Computed values

Q: What does PW6B95-D3(BJ)//ωB97X-D3(BJ) give for the product complex of the gas-phase reaction SiCl3(CH2CH2CH3) + Si(OH)(NH2)3 → Si(NH2)3(OSiCl2(CH2CH2CH3)) + HCl (singlet; second reactant: a molecular model of a silanol on nitride; surface modeled: silicon nitride) (remark: not checked against measurements)?
A: The H − H(separated reactants) at 298 K is -78.8 kJ mol⁻¹.

Task: estimate the r2SCAN-D4//ωB97X-D3(BJ) result for the reactant complex of the gas-phase ligand exchange Ir(EtCp)(chd) + Al(CH3)3 → Ir(CH3)(chd) + Al(EtCp)(CH3)2 (singlet; chd: 1,3-cyclohexadiene) (remark: not checked against measurements).
Answer: H − H(separated reactants) at 298 K -23.4 kJ mol⁻¹

Task: estimate the r2SCAN-D4//ωB97X-D3(BJ) result for the reactant complex of the gas-phase insertion NbCl5 + SiH2 → Nb(SiH2Cl)Cl4 (singlet) (remark: not checked against measurements).
Answer: H − H(separated reactants) at 298 K -123.4 kJ mol⁻¹

Task: estimate the PW6B95-D3(BJ)//ωB97X-D3(BJ) (ωB97X-V for some structures) result for the pre-reaction complex of the gas-phase oxidative addition Ru(C₆H₆) + SiH₂Cl₂ → Ru(SiH₂Cl)(C₆H₆)Cl (spin multiplicity 3) (remark: not checked against measurements).
Answer: H − H(separated reactants) at 298 K -11.3 kJ mol⁻¹

Q: What does PW6B95-D3(BJ)//ωB97X-D3(BJ) give for the prereaction complex for the insertion IrCl(CO)₃(g) + SiH₂(g) → Ir(SiH₂Cl)(CO)₃(g) (multiplicity: singlet) (remark: not checked against measurements)?
A: The H − H(separated reactants) at 298 K is -155.9 kJ mol⁻¹.

Q: What does PBE0-D3(BJ)//ωB97X-D3(BJ) give for the product complex of the gas-phase reaction Ti(N(CH3)2)4 + Si(NH2)4 → Ti(NHSi(NH2)3)(N(CH3)2)3 + HN(CH3)2 (singlet; second reactant: a molecular model of an amino group; surface modeled: silicon nitride) (remark: not checked against measurements)?
A: The H − H(separated reactants) at 298 K is -42.6 kJ mol⁻¹.

Q: What does r2SCAN-D4//ωB97X-D3(BJ) give for the reactant complex of the gas-phase reaction Al(CH3CH(CH3)O)(CH3)2 + SiCl(OSiH3)3 → Al(CH3)2Cl + Si(OSiH3)3(OCH(CH3)2) (singlet; second reactant: a molecular model of a chloride; surface modeled: silica) (remark: not checked against measurements)?
A: The H − H(separated reactants) at 298 K is -100.3 kJ mol⁻¹.

Q: What does r2SCAN-D4//ωB97X-D3(BJ) give for the product complex of the gas-phase ligand exchange Ru(Me-amd)2(CO)2 + Al(CH3)3 → Ru(Me-amd)(CH3)(CO)2 + Al(Me-amd)(CH3)2 (singlet; Me-amd: N,N'-dimethylacetamidinate) (remark: not checked against measurements)?
A: The H − H(separated reactants) at 298 K is -179.8 kJ mol⁻¹.

Q: What does r2SCAN-D4//ωB97X-D3(BJ) give for the reactant complex of the gas-phase protolysis Co(acac)2 + HCOOH → Co(HCOO)(acac) + Hacac (quartet; Hacac: acetylacetone (enol), acac: acetylacetonate) (remark: not checked against measurements)?
A: The H − H(separated reactants) at 298 K is -50.1 kJ mol⁻¹.

Q: What does PBE0-D3(BJ)//ωB97X-D3(BJ) give for the reactant complex of the gas-phase oxidative addition Ru(dmbd)(CO)2 + SiH2Cl2 → RuH(SiHCl2)(dmbd)(CO)2 (singlet; dmbd: 2,3-dimethylbutadiene) (remark: not checked against measurements)?
A: The H − H(separated reactants) at 298 K is -56.8 kJ mol⁻¹.

Q: What does ωB97M-V//ωB97X-D3(BJ) give for the reactant-side complex (gas-phase ligand exchange, TaI₅ + AlH₃ → TaHI₄ + AlH₂I) (multiplicity: singlet) (remark: not checked against measurements)?
A: The H − H(separated reactants) at 298 K is -37.6 kJ mol⁻¹.

Q: What does r2SCAN-D4//ωB97X-D3(BJ) give for the product complex of the gas-phase reaction CH3CH2OH + Si(O)(OSiH3)3 → CH2CH2OH + Si(OH)(OSiH3)3 (doublet; second reactant: a molecular model of a non-bridging oxygen, which is an Si-O radical; surface modeled: silica) (remark: not checked against measurements)?
A: The H − H(separated reactants) at 298 K is -122.6 kJ mol⁻¹.

Task: estimate the r2SCAN-D4//ωB97X-D3(BJ) result for the SiHF₃···AlH₂F product complex formed by gas-phase ligand exchange between SiF₄ and AlH₃ (multiplicity: singlet) (remark: not checked against measurements).
Answer: H − H(separated reactants) at 298 K -85.3 kJ mol⁻¹

Task: estimate the PBE0-D3(BJ)//ωB97X-D3(BJ) result for the gas-phase complex formed between NbF₅ and (CH₃)₃CNH₂ before protolysis releases HF and leaves Nb((CH₃)₃CNH)F₄ (multiplicity: singlet) (remark: not checked against measurements).
Answer: H − H(separated reactants) at 298 K -125.2 kJ mol⁻¹

Task: estimate the PW6B95-D3(BJ)//ωB97X-D3(BJ) result for the reactant complex of the gas-phase ligand exchange ScCl3 + SiH3N(CH3)2 → Sc(N(CH3)2)Cl2 + SiH3Cl (singlet) (remark: not checked against measurements).
Answer: H − H(separated reactants) at 298 K -149.7 kJ mol⁻¹

Q: What does ωB97M-V//ωB97X-D3(BJ) give for an intermediate species in the vapor-phase reaction between RhCl(CO)₂ and SiH₄ that yields Rh(SiH₃)(CO)₂ and HCl (singlet, whose only reacting bonds are the old Rh-Cl and the new Rh-Si, off the path) (remark: not checked against measurements)?
A: The H − H(separated reactants) at 298 K is -84.4 kJ mol⁻¹.